{"formula": "Pt2Al3", "sg": "P-3m1", "case": "W substituting for Al (11-fold site), 1 in 27", "xc": "mBEEF", "substitution energy [eV]": 3.56}
{"formula": "Pd3Tl2Se2", "sg": "R-3m", "case": "S substituting for Se, 1 in 8", "xc": "PBEsol", "substitution energy [eV]": -0.12}
{"formula": "Al₆C₃N₂", "sg": "R3̄m", "case": "Nb_Al (next to 1 N), site fraction 1/24", "xc": "PBEsol", "remark": "doubtful", "substitution energy [eV]": 1.77}
{"formula": "InGa₆P₃As₄", "sg": "R3m", "case": "Fe_Ga (site 1 of 6), site fraction 1/18", "xc": "r2SCAN", "substitution energy [eV]": 1.61}
{"formula": "6R-TaSe₂", "case": "Y_Ta (site 1 of 2), site fraction 1/8", "xc": "optB88-vdW", "remark": "doubtful: it includes the strain energy of another functional's geometry", "substitution energy [eV]": -1.70}
{"formula": "In3S4", "sg": "I41/amd", "case": "Ni substituting for In (6-fold site), 1 in 12", "xc": "N12", "remark": "doubtful: it includes the strain energy of another functional's geometry", "substitution energy [eV]": -0.41}
{"formula": "tantalum tungsten rhenium sulfide (TaWReS₆)", "case": "As_S (next to 1 Re and 2 W) in a sheet, site fraction 1/30", "xc": "HSE06", "substitution energy [eV]": 2.07}
{"formula": "magnesium cadmium zinc sulfide (Mg₃Cd₂Zn₃S₈)", "sg": "Pm", "case": "Sb_Mg (site 3 of 3), site fraction 1/6", "xc": "HSE06", "substitution energy [eV]": 4.97}
{"formula": "BaCa2Mg", "sg": "P4/mmm", "case": "In substituting for Mg, 1 in 8", "xc": "BEEF-vdW", "remark": "doubtful: it includes the strain energy of another functional's geometry", "substitution energy [eV]": -0.82}
{"formula": "barium bismuth tantalum oxide (Ba₂BiTaO₆)", "sg": "R3̄", "case": "Re_Ta, site fraction 1/4", "xc": "LDA", "remark": "doubtful: it includes the strain energy of another functional's geometry", "substitution energy [eV]": 5.83}
{"formula": "strontium tantalum oxide (SrTa₄O₁₁)", "sg": "P6₃22", "case": "Sb_Ta (site 1 of 2), site fraction 1/8", "xc": "HSE06", "remark": "doubtful: it includes the strain energy of another functional's geometry", "substitution energy [eV]": 5.59}
{"formula": "Cd₆SSe₂Te₃", "sg": "Pmm2", "case": "As_Se, site fraction 1/4", "xc": "r2SCAN", "substitution energy [eV]": 1.99}
{"formula": "calcium yttrium zirconium phosphide (CaY₂ZrP₄)", "sg": "P2/m", "case": "Sc_Zr, site fraction 1/4", "xc": "HSE06", "remark": "doubtful: it includes the strain energy of another functional's geometry", "substitution energy [eV]": 0.33}
{"formula": "ordered InP₀.₇₅As₀.₂₅", "sg": "P3m1", "case": "Si_As (site 1 of 2), site fraction 1/6", "xc": "PBEsol", "substitution energy [eV]": 1.42}
{"formula": "ZnSnSb2", "sg": "I-42d", "case": "Pb substituting for Zn, 1 in 10", "xc": "r2SCAN", "remark": "doubtful", "substitution energy [eV]": 1.22}
{"formula": "In₃NP₂", "sg": "I4̄m2", "case": "S_P, site fraction 1/10", "xc": "LDA", "remark": "doubtful: it includes the strain energy of another functional's geometry", "substitution energy [eV]": -0.77}